First-principles data

Formula  Symmetry  Case  Method  Remark  Result
F interstitial in amorphous In-Ga-Zn-O (In:Ga:Zn = 2:2:1)  -  site where it relaxes to a fluoride ion in the -1 charge state, d(F–In) = 2.19, 2.25, 2.56 Å, EF = EC, μ_F = ½E(F2)  r²SCAN  a learned potential made the glass; not checked against measurements; one site in one model; includes a lasting rearrangement of the glass  energy of formation for charge state -1 -3.36 eV
PH2(ads) on Cu(111)  -  -  RPBE//rev-vdW-DF2  the same calculation in rev-vdW-DF2 missed its lab check  formation energy with PH3(g) and H2(g) as reference states -0.20 eV
O_i in amorphous InGaZnO4 with a low mass density of 5.24 g/cm³  -  relative to (1/2)O2 with EF at the CB minimum, site whose relaxed q = 0 state is a peroxy group, bonds in Å: first O to Ga 1.89 and Zn 2.11, second O to Ga 1.93 and Zn 2.18  HSE06 (relaxed in HSE06)  a learned potential made the glass; not checked against measurements, and a related check on crystals missed; one site in one model; a lower form of another sort isn't counted  energy of formation for charge state -1 0.41 eV
Al(Me-amd)(CH3) adsorbed on Al/Sc-terminated Al3Sc(111)  -  Me-amd: N,N'-dimethylacetamidinate  rev-vdW-DF2  this method missed its lab check  energy of formation from Al(s), CH4(g), NH3(g) and H2(g) 2.78 eV
CH3N(C)CHCH(O)N(CH3)CH3 adsorbed on Co(0001)  -  -  r2SCAN+rVV10//rev-vdW-DF2  the same calculation in rev-vdW-DF2 missed its lab check  E_form using CH4, NH3, H2O and H2 gases as references 7.43 eV
N_O defect in a-In-Ga-O (In/Ga = 1/1)  -  O site with Ga–O = 2.02 Å and In–O = 2.09, 2.17, 2.33 Å before defect formation, EF = E_CBM, chemical potentials from ½N2 and ½O2  HSE06 (relaxed in HSE06)  a learned potential made the glass; not checked against measurements, and a related check on crystals missed; one site in one model  energy of formation for charge state +1 6.05 eV; energy of formation for charge state 0 4.82 eV; energy of formation for charge state -1 3.05 eV
Rh(CH2CHCH) adsorbed on Rh(211)  -  -  optB88-vdW//rev-vdW-DF2  the same calculation in rev-vdW-DF2 missed its lab check  formation energy relative to Rh(s), CH4(g) and H2(g) 2.32 eV
BC adsorbed on the Al-terminated Al3Ta(110) surface  -  -  rev-vdW-DF2  this method missed its lab check  formation energy (gas-phase references: BH3, CH4, H2) 1.50 eV
F on O's site in amorphous In-Ga-Zn oxide (In:Ga:Zn = 5:1:3)  -  at an O site originally bonded to In at 2.07 Å, Zn at 2.15 Å, In at 2.23 Å, In at 2.34 Å, Fermi level at the conduction band minimum, against ½F2 and ½O2  DD-PBE0  a learned potential made the glass; not checked against measurements; one site in one model; may include the glass's own relaxation  energy of formation for charge state +1 -1.47 eV
HCO(ads) on Ni(111)  -  -  optB88-vdW//rev-vdW-DF2  the same calculation in rev-vdW-DF2 missed its lab check  formation energy (gas-phase references: CH4, H2O, H2) 1.41 eV
Mo(N(CH3)2)3(NH2) adsorbed on Mo/N-terminated β-Mo2N(001)  -  -  r2SCAN+rVV10//rev-vdW-DF2  the same calculation in rev-vdW-DF2 missed its lab check  energy of formation from Mo(s), CH4(g), NH3(g) and H2(g) 2.55 eV
CHCCHCHCC adsorbed on Mo(110)  -  -  RPBE//rev-vdW-DF2  the same calculation in rev-vdW-DF2 missed its lab check  formation energy with CH4(g) and H2(g) as reference states 6.06 eV
interstitial O2 molecule in 3:2:1 amorphous In-Ga-Zn oxide (ratio In:Ga:Zn)  -  mean over positions adjacent to cavities, electron chemical potential at the CBM, measured from O2 gas  HSE06 (relaxed in HSE06)  a learned potential made the glass; not checked against measurements, and a related check on crystals missed; without dispersion  energy of formation for charge state 0 1.20 eV; energy of formation for charge state -1 0.56 eV; energy of formation for charge state -2 0.18 eV
adsorbed Ru(PF3) on Ru(0001) with preadsorbed CO at 5.9 per nm²  -  periodic surface cell of 1.02 square nanometres  r2SCAN+rVV10//rev-vdW-DF2  the same calculation in rev-vdW-DF2 missed its lab check on clean surfaces  energy of formation from Ru(s), HF(g), PH3(g) and H2(g) -1.77 eV
adsorbed H atom on NiAl(110) with mixed Al–Ni termination  -  -  optB88-vdW//rev-vdW-DF2  the same calculation in rev-vdW-DF2 missed its lab check  formation energy w.r.t. H2 gas -0.25 eV
Ti2N  P42/mnm  neutral Ti vacancy, rich limits set by the pure elements or spontaneous vacancies, ignoring other compounds  RPBE on r2SCAN geometries  not checked against measurements  defect formation energy (Ti-rich) 3.46 eV; defect formation energy (N-rich) 1.69 eV
one added water molecule (whole or as two hydroxyls) in amorphous In-Ga-Zn oxide (In:Ga:Zn = 5:1:6)  -  at a site beside a void where it rests at charge 0 as two hydroxyls, with O bonded to Zn at 2.01 Å, Zn at 2.18 Å, In at 2.21 Å, and O bonded to Ga at 2.04 Å, In at 2.35 Å, Zn at 2.38 Å, Fermi level at the conduction band minimum, against water vapour  HISS  a learned potential made the glass; not checked against measurements, and a related check on crystals missed; without dispersion; one site in one model; includes a lasting rearrangement of the glass  energy of formation for charge state 0 -0.86 eV
single Mo atom bound to the Si-terminated tetragonal MoSi2(112) slab already carrying 12.1 O adatoms per nm²  -  periodic surface cell of 1.24 square nanometres  r2SCAN+rVV10//rev-vdW-DF2  the same calculation in rev-vdW-DF2 missed its lab check on clean surfaces; the surface itself rearranges; the layer rearranges into a higher form than its reference, and a lower one may exist; an adsorbed atom has sunk below the surface; the layer has a lower arrangement that the search missed; may include a further rebuilding of the surface  formation energy referenced to solid Mo 0.68 eV; change in adsorption energy relative to the clean surface (positive = weaker binding) 0.04 eV
N_O in amorphous In-Ga-Zn-O (In:Ga:Zn = 3:1:2)  -  nearest neighbors of the original O atom: Zn (1.93 Å), In (2.17 Å), Zn (2.22 Å), In (2.26 Å), EF = EC, vs. ½N2 and ½O2  DD-PBE0  a learned potential made the glass; not checked against measurements, and a related check on crystals missed; a single hole may be bound too weakly; one site in one model  energy of formation for charge state 0 4.80 eV
O interstitial in amorphous In-Ga-Zn-O (In:Ga:Zn = 1:1:4)  -  at a site where it rests at charge 0 as a peroxide ion, with O bonded to Ga at 1.87 Å, Zn at 2.01 Å, and O bonded to In at 2.10 Å, Ga at 2.16 Å, Fermi level at the conduction band minimum, against ½O2  HSE  a learned potential made the glass; not checked against measurements, and a related check on crystals missed; one site in one model; includes a lasting rearrangement of the glass  energy of formation for charge state 0 1.27 eV; energy of formation for charge state -2 -1.94 eV
interstitial O in amorphous In-Zn oxide (In:Zn = 5:1)  -  at a site where it rests at charge 0 as a peroxide ion, with O bonded to In at 2.11 Å, In at 2.17 Å, and O bonded to In at 2.12 Å, In at 2.16 Å, Fermi level at the conduction band minimum, against ½O2  HSE06 (relaxed in HSE06)  a learned potential made the glass; not checked against measurements, and a related check on crystals missed; one site in one model; includes a lasting rearrangement of the glass  energy of formation for charge state -2 -0.15 eV
CHNH2 adsorbed on Ru/Si-terminated CsCl-type RuSi(110)  -  -  rev-vdW-DF2  this method missed its lab check  formation energy (gas-phase references: CH4, NH3, H2) 1.19 eV
atomic N adsorbed on Hf/N-terminated HfN(100)  -  -  optB88-vdW//rev-vdW-DF2  the same calculation in rev-vdW-DF2 missed its lab check; the program warned about an electronic state  formation energy with NH3(g) and H2(g) as reference states 0.97 eV
F interstitial in amorphous In-Ga-Zn-O (In:Ga:Zn = 1:3:2)  -  site where it relaxes to a fluoride ion in charge state -1, d(F–In) = 2.12, 2.39 Å, d(F–Zn) = 2.35 Å, EF = E_CBM, μ_F = ½E(F2)  r²SCAN  a learned potential made the glass; not checked against measurements; one site in one model  energy of formation for charge state -1 -3.43 eV
cyclo[C(CHCH3)CCCHCH] adsorbed on Si-terminated NiSi2(111)  -  -  optB88-vdW//rev-vdW-DF2  the same calculation in rev-vdW-DF2 missed its lab check  formation energy with CH4(g) and H2(g) as reference states 7.54 eV
interstitial O2 molecule in 10:1:1 amorphous In-Ga-Zn oxide (ratio In:Ga:Zn)  -  site: beside a void, species at charge 0: triplet O2, metal bonds: Zn at 2.49 Å for one O and none for the other, Fermi level: CBM, reference: O2 gas  HSE  a learned potential made the glass; not checked against measurements, and a related check on crystals missed; without dispersion; one site in one model; includes a lasting rearrangement of the glass  energy of formation for charge state -1 0.86 eV; energy of formation for charge state -2 -0.01 eV
SiN adsorbed on Si-terminated TiSi2(111) (Strukturbericht C54)  -  -  rev-vdW-DF2  this method missed its lab check  formation energy (gas-phase references: NH3, SiH4, H2) -0.38 eV
Al(N(CH3)2)(CH3) adsorbed on W(110)  -  -  r2SCAN+rVV10//rev-vdW-DF2  the same calculation in rev-vdW-DF2 missed its lab check  energy of formation from Al(s), CH4(g), NH3(g) and H2(g) -0.04 eV
N_O defect in a-In-Ga-O (In/Ga = 3/1)  -  O site with Ga–O = 2.01 Å and In–O = 2.07, 2.08, 2.28 Å before defect formation, EF = E_CBM, chemical potentials from ½N2 and ½O2  HSE  a learned potential made the glass; not checked against measurements, and a related check on crystals missed; a single hole may be bound too weakly; one site in one model  energy of formation for charge state 0 4.88 eV
+2 charge state of a peroxide created by self-trapping of holes in a-In-Zn-O (In-to-Zn ratio of 1 to 5)  -  on atoms within a few Å of an O site at the top of the valence band, originally bonded to Zn at 1.94 Å, Zn at 1.99 Å, Zn at 2.03 Å, Zn at 2.06 Å, Fermi level at the conduction band minimum, against the perfect film  HISS  a learned potential made the glass; not checked against measurements, and a related check on crystals missed; one site in one model; includes a lasting rearrangement of the glass  energy of formation for charge state +2 4.06 eV
Cp adsorbed on Ir(111) precovered with 5.8 O per nm²  -  periodic surface cell of 1.03 square nanometres  rev-vdW-DF2  this method missed its lab check on clean surfaces  formation energy with CH4(g) and H2(g) as reference states 3.96 eV; change in adsorption energy relative to the clean surface (positive = weaker binding) 0.29 eV
CFCCHC(CF2)O adsorbate on the aluminum-terminated (001) face of θ-CuAl2  -  -  optB88-vdW//rev-vdW-DF2  the same calculation in rev-vdW-DF2 missed its lab check  E_form using H2O, CH4, HF and H2 gases as references 6.75 eV